formula & symmetry & functional & theoretical energy band gap [eV] \\
\hline
AsF$_3$ & Cmcm & HSE06+D3 & 5.20 \\
Li2BaSrSb2 & P-3m1 & HSE06 & 1.20 \\